## Ta substituting for Al at the (112)[1-10] symmetric tilt grain boundary in θ-CuAl2, 1.21 solute atoms per nm²
LAK + Landauer transport results
remark: the same calculation in r2SCAN missed its lab check on pure metals' clean boundaries; may include another fault beside the boundary; a lower structure may exist; may not be converged
specific resistance added to the clean boundary's: 0.308 fΩ m²
specific resistance: 0.920 fΩ m²
mean electron reflection probability: 47.3 %
Landauer conductance per area: 0.5136 ×10¹⁵ S/m²

## cobalt at a Σ7 (321)[-111] symmetrical tilt grain boundary in face-centered cubic copper, substituting for Cu, 4.18 solute atoms per nm²
PBEsol + Landauer transport results
remark: the same calculation in r2SCAN missed its lab check on pure metals' clean boundaries; the solute hardly binds there; the solute's site lies off the boundary plane; the functionals differ widely on the added resistance; what a magnetic solute adds depends strongly on the functional; may not be converged
specific resistance added to the clean boundary's: 0.32 fΩ m²
specific resistance: 0.476 fΩ m²
mean electron reflection probability: 35.3 %
Landauer conductance per area: 0.7418 ×10¹⁵ S/m²